Within rev-vdW-DF2//r2SCAN+rVV10, GaMe3 adsorbed on fluorinated rutile GeO2(110), with 5.6 terminal F and 5.6 bridging F per nm² (non-dissociative adsorption, θ = 0.93 nm⁻²) (remark: not checked against measurements; the gap nearly closes, so it's sensitive to the cell and method; depends on the slab's thickness) is found to have an adsorption energy (negative if bound) of -0.65 eV.
SiH3Cl adsorbed on Si-terminated NiSi2(111) precovered with 15.6 Si per nm² (1.15 nm² cell) was studied in optB88-vdW//rev-vdW-DF2 (remark: the same calculation in rev-vdW-DF2 missed its lab check on clean surfaces), where its adsorption energy (negative if bound) equals -0.32 eV and its change in adsorption energy from the clean surface (positive if weaker) equals 0.04 eV.
Rh(acac)(CO)2 adsorbed on Rh(111) precovered with 7.6 CO per nm² (1.57 nm² cell, acac: acetylacetonate) was studied in optB88-vdW//rev-vdW-DF2 (remark: the same calculation in rev-vdW-DF2 missed its lab check on clean surfaces), where its adsorption energy (negative if bound) equals -2.55 eV and its change in adsorption energy from the clean surface (positive if weaker) equals 0.73 eV.
atomic Cl adsorbed on Ni/Si-terminated NiSi(111) precovered with 2.6 H per nm² (1.16 nm² cell) was studied in RPBE//rev-vdW-DF2 (remark: the same calculation in rev-vdW-DF2 missed its lab check on clean surfaces; the layer rearranges into a higher form than its reference, and a lower one may exist), where its adsorption energy (negative if bound) equals -3.03 eV and its change in adsorption energy from the clean surface (positive if weaker) equals 0.42 eV.
CH4/TiC(100), clean surface (non-dissociative adsorption, θ = 0.82 nm⁻²) was studied in rev-vdW-DF2 (remark: the same calculation in r2SCAN+rVV10 missed its lab check), where its adsorption energy (negative if bound) equals -0.16 eV.
Within RPBE//rev-vdW-DF2, monatomic fluorine adsorbed on the Si-terminated (112) facet of tetragonal-phase WSi2 after adsorption of 12.9 oxygen atoms per square nanometer (1.24 nm² surface supercell) (remark: the same calculation in rev-vdW-DF2 missed its lab check on clean surfaces; the surface itself rearranges; may include a further rebuilding of the surface) is found to have an adsorption energy (negative if bound) of -5.27 eV and a change in adsorption energy from the clean surface (positive if weaker) of -0.01 eV.
Ir(hfac)(CO)2 adsorbed on Ir(111) precovered with 4.3 C2H5 per nm² (1.61 nm² cell, hfac: hexafluoroacetylacetonate) was studied in r2SCAN+rVV10//rev-vdW-DF2 (remark: the same calculation in rev-vdW-DF2 missed its lab check on clean surfaces), where its adsorption energy (negative if bound) equals -2.46 eV and its change in adsorption energy from the clean surface (positive if weaker) equals 1.15 eV.
Within r2SCAN+rVV10, SiH2(NHtBu)2 adsorbed on fluorinated rutile SnO2(110), with 4.7 terminal F and 4.7 bridging F per nm² (coverage 0.58 per nm², intact) (remark: not checked against measurements; the gap nearly closes, so it's sensitive to the cell and method; depends on the slab's thickness; at best metastable, as a reacted form is lower in r2SCAN+rVV10) is found to have an adsorption energy (negative if bound) of -1.40 eV.
Within RPBE//rev-vdW-DF2, H2O adsorbed on the Ru(10-15) surface with 1.8 preadsorbed Cp ligands per nm² (1.69 nm² surface supercell) (remark: the same calculation in rev-vdW-DF2 missed its lab check on clean surfaces) is found to have an adsorption energy (negative if bound) of -0.20 eV.
Within RPBE-D3//r2SCAN+rVV10, SiH2(NEt2)2 adsorbed on Si(100)-(2×1), with one NH2 and one H on each dimer, and every NH2 on the same side of the row (coverage 0.42 per nm², intact) (remark: not checked against measurements) is found to have an adsorption energy (negative if bound) of -0.62 eV.
Within r2SCAN+rVV10//rev-vdW-DF2, MoOCl3 adsorbed on Mo(110) precovered with 10.7 NH per nm² (1.12 nm² cell) (remark: the same calculation in rev-vdW-DF2 missed its lab check on clean surfaces; the layer rearranges into a higher form than its reference, and a lower one may exist; it may split as it lands) is found to have an adsorption energy (negative if bound) of -3.17 eV.
CoCp2 adsorbed on bare hexagonal La2O3(0001) (non-dissociative adsorption, θ = 0.83 nm⁻²) was studied in r2SCAN+rVV10 (remark: not checked against measurements), where its adsorption energy (negative if bound) equals -0.78 eV.
the Si2H6 adsorbate on the CoSi(100) slab with mixed Co–Si termination and a pre-existing adlayer of 3.4 CO units per nm² (1.17 nm² surface supercell) was studied in optB88-vdW//rev-vdW-DF2 (remark: the same calculation in rev-vdW-DF2 missed its lab check on clean surfaces; it may split as it lands), where its adsorption energy (negative if bound) equals -2.17 eV.
PtCl2(CO)2 adsorbed on Si-terminated PtSi(011) (axes b < a < c) precovered with 3.8 N(CH3)2 per nm² (1.58 nm² surface supercell) was studied in rev-vdW-DF2 (remark: this method missed its lab check on clean surfaces; an adsorbed state may be short-lived; it may split as it lands), where its adsorption energy (negative if bound) equals -0.88 eV.
Within optB88-vdW//rev-vdW-DF2, surface-bound CH2CHNCH2 on aluminum-terminated Ni2Al3(10-11) (remark: the same calculation in rev-vdW-DF2 missed its lab check) is found to have an adsorption energy (negative if bound) of -3.30 eV and a formation energy (against CH4(g), NH3(g) and H2(g)) of 1.63 eV.
Within r2SCAN+rVV10 in VASP, SiMe2(NMe2)2 adsorbed on bare monoclinic HfO2(001) (coverage 0.95 per nm², intact) (remark: not checked against measurements; the surface is metastable, as it has a lower form; a bond of the surface opens) is found to have an adsorption energy (negative if bound) of -2.13 eV.